First-principles data

* monoclinic MoP2 [C2/m, no. 12]: r²SCAN average interband ε₂ between 800 and 2500 nm 15